First-principles data

Ga2 Nb3 O12 Ta1 (Cmmm) by r2SCAN → mean atomic volume 11.1 Å³/atom
Rb2WO3(TeO3) (P213), (201) surface by r2SCAN → surface formation energy 0.38 J/m^2